{"formula": "orthorhombic ordered SrSn₀.₇₅Si₀.₂₅", "sg": "Pmm2, #25", "xc": "DFT-r2SCAN", "electronic density of states near the Fermi level (within about 0.2 eV) [states/eV per atom]": 0.357}
{"formula": "MnP-type vanadium monosulfide", "case": "-2.4% equibiaxial strain in (010), other strain components zero", "xc": "DFT (LDA)", "electronic density of states near the Fermi level (within about 0.2 eV) [states/eV per atom]": 0.876}
{"formula": "tetragonal gadolinium ditelluride (GdTe₂)", "sg": "P4/nmm, #129", "xc": "DFT-HSE06", "remark": "doubtful", "electronic density of states near the Fermi level (within about 0.2 eV) [states/eV per atom]": 0.149}
{"formula": "rhombohedral HfTi₃C₃Si", "sg": "R3m, #160", "case": "uniaxial strain ε = +1% along [0001]", "xc": "SOGGA", "electronic density of states near the Fermi level (within about 0.2 eV) [states/eV per atom]": 0.310}
{"formula": "monoclinic Tl₂RhCl₂Br₄", "sg": "C2/m, #12", "xc": "DFT-PBEsol", "electronic density of states near the Fermi level (within about 0.2 eV) [states/eV per atom]": 0.700}
{"formula": "hexagonal V₂MoS₆ (vanadium molybdenum sulfide)", "sg": "P6̄m2, #187", "xc": "DFT (LDA)", "electronic density of states near the Fermi level (within about 0.2 eV) [states/eV per atom]": 0.592, "spin polarization near the Fermi level [%]": -16.78, "maximum local spin moment [Bohr magnetons]": 0.382}
{"formula": "trigonal SnMoS₂Se₂", "sg": "P3̄m1, #164", "xc": "rev-vdW-DF2+SOC", "electronic density of states near the Fermi level (within about 0.2 eV) [states/eV per atom]": 0.286}
{"formula": "hexagonal TmCuGe (thulium copper germanide)", "sg": "P6₃mc, #186", "xc": "DFT-r2SCAN", "remark": "doubtful", "electronic density of states near the Fermi level (within about 0.2 eV) [states/eV per atom]": 1.874, "spin polarization near the Fermi level [%]": -83.84, "maximum local spin moment [Bohr magnetons]": 1.610}
{"formula": "HfNbPtS6", "sg": "P3m1", "case": "-4.5% biaxial strain in the (0001) plane", "xc": "HSE06+D3(BJ)", "electronic density of states near the Fermi level (within about 0.2 eV) [states/eV per atom]": 0.168}
{"formula": "rhombohedral Zr₂Mo₂CrC₅ (zirconium molybdenum chromium carbide)", "sg": "R3m, #160", "case": "uniaxial strain ε = +2% along [0001]", "xc": "BEEF-vdW", "electronic density of states near the Fermi level (within about 0.2 eV) [states/eV per atom]": 0.301, "spin polarization near the Fermi level [%]": 5.38, "maximum local spin moment [Bohr magnetons]": 2.093}
{"formula": "Sr2WTiO6", "sg": "C2/m", "case": "-2.4% uniaxial strain along [100]", "xc": "DFT-PBEsol", "electronic density of states near the Fermi level (within about 0.2 eV) [states/eV per atom]": 0.273, "E_strained − E_unstrained [meV/atom]": 5.267, "axial stress under uniaxial loading (tensile positive) [GPa]": -5.821}
{"formula": "monoclinic Fe-Pd-Pt-Ni compound Fe₃Pd₃Pt₂Ni₂", "sg": "Pm, #6", "xc": "DFT-r2SCAN", "electronic density of states near the Fermi level (within about 0.2 eV) [states/eV per atom]": 0.750, "spin polarization near the Fermi level [%]": -57.79, "maximum local spin moment [Bohr magnetons]": 3.249}
{"formula": "rhombohedral Sc-Pd-Ga compound ScPd₂Ga₄", "sg": "R3̄m, #166", "case": "uniaxial [112̄0] strain of +2%, laterally clamped", "xc": "DFT-PBEsol", "electronic density of states near the Fermi level (within about 0.2 eV) [states/eV per atom]": 0.336, "E_strained − E_unstrained [meV/atom]": 3.566, "axial stress under uniaxial loading (tensile positive) [GPa]": 3.384}
{"formula": "orthorhombic Hf-Rh-Au compound HfRh₆Au₂", "sg": "Immm, #71", "xc": "DFT-PBEsol", "electronic density of states near the Fermi level (within about 0.2 eV) [states/eV per atom]": 1.253}
{"formula": "hexagonal Ni₂SnSb (nickel tin antimonide)", "sg": "P6̄m2, #187", "xc": "DFT-r2SCAN", "electronic density of states near the Fermi level (within about 0.2 eV) [states/eV per atom]": 0.477, "mean Fermi velocity ⟨vF⟩ [10⁵ m/s]": 6.776}
{"formula": "monoclinic Nb₃VN₅ (niobium vanadium nitride)", "sg": "Cm, #8", "xc": "DFT-r2SCAN", "electronic density of states near the Fermi level (within about 0.2 eV) [states/eV per atom]": 0.299}
{"formula": "hexagonal palladium silicide", "case": "+2% equibiaxial strain in (101̄0), other strain components zero", "xc": "DFT-r2SCAN", "electronic density of states near the Fermi level (within about 0.2 eV) [states/eV per atom]": 0.214, "E_strained − E_unstrained [meV/atom]": 12.82, "half-trace of the in-plane stress tensor (compression negative) [GPa]": 6.798}
{"formula": "tetragonal Sc-Pt-Cd compound ScPt₂Cd", "sg": "P4/mmm, #123", "case": "5 GPa", "xc": "DFT-r2SCAN", "electronic density of states near the Fermi level (within about 0.2 eV) [states/eV per atom]": 0.257, "mean Fermi velocity ⟨vF⟩ [10⁵ m/s]": 8.299}
{"formula": "orthorhombic Fe-Co-Pd compound FeCo₂Pd₅", "sg": "Cmmm, #65", "xc": "DFT-PBEsol", "electronic density of states near the Fermi level (within about 0.2 eV) [states/eV per atom]": 1.215, "spin polarization near the Fermi level [%]": -72.57, "maximum local spin moment [Bohr magnetons]": 3.068}
{"formula": "tetragonal Ti-Mo-Cu compound Ti₅MoCu₄", "sg": "P4/mmm, #123", "case": "in the Ti₅MoRu₄ lattice", "xc": "vdW-DF-C09", "electronic density of states near the Fermi level (within about 0.2 eV) [states/eV per atom]": 1.105, "spin polarization near the Fermi level [%]": 4.63, "maximum local spin moment [Bohr magnetons]": 0.647}
{"formula": "cubic YCuO₃ (yttrium copper oxide)", "sg": "Pm3̄m, #221", "xc": "LDA (VWN)", "electronic density of states near the Fermi level (within about 0.2 eV) [states/eV per atom]": 0.206}
{"formula": "NbSn", "sg": "I4/mmm", "xc": "rVV10", "electronic density of states near the Fermi level (within about 0.2 eV) [states/eV per atom]": 0.828, "mean Fermi velocity ⟨vF⟩ [10⁵ m/s]": 3.381}
{"formula": "monoclinic RbRuS₂ (rubidium ruthenium sulfide)", "sg": "C2/c, #15", "case": "4.5 GPa", "xc": "DFT-PBEsol", "remark": "doubtful: the average over energy may be far from the value at the Fermi level itself, and can even change the other way", "electronic density of states near the Fermi level (within about 0.2 eV) [states/eV per atom]": 0.530}
{"formula": "Ta6FeSb2", "sg": "P-62m", "xc": "HISS", "electronic density of states near the Fermi level (within about 0.2 eV) [states/eV per atom]": 0.389}